Calculations on a (100)-oriented tetragonal Na4InBr5 surface (I4/m, #87) (4.8 Å thin film) with DFT (PBEsol) yield an ionization energy of 4.45 eV.
Calculations on a (010)-oriented orthorhombic InMnF3 surface (Ama2, #40) (13.5 Å thin film) with hybrid DFT (HSE06) (remark: not the ground state) yield an ionization energy of 5.72 eV.
With DFT-LDA, we obtain for a (100)-oriented CaC2-type barium peroxide surface (9.4 Å thin film) an ionization energy of 3.04 eV.
Calculations on the (110) surface of InGaSb2 (Pmc21) (7.7 Å film) with DFT (PBEsol) yield an ionization energy of 4.59 eV.
With HISS, we obtain for a (100)-oriented tetragonal Ba2UCuO6 surface (I4/m, #87) (5.7 Å thin film) an ionization energy of 6.02 eV.
With GAM, we obtain for a (100)-oriented tetragonal Li2AgAsS4 surface (I-42m, #121) (11.1 Å thin film) an ionization energy of 6.00 eV.
Calculations on a freestanding sheet of monoclinic ordered Hf0.5Zr0.5SSe (C2/m, #12) (1 layer thick) with rVV10 yield an ionization energy of 6.02 eV.
Calculations on the (110) surface of Li2CaI4 (C2/m) (17.3 Å film) with hybrid DFT (HSE06) yield an ionization energy of 7.16 eV.